Simulation summary

Calculations on Sc5InN6 (#10) with PW91 (remark: doubtful: it includes the strain energy of another functional's geometry) yield a formation energy of -1.57 eV/atom.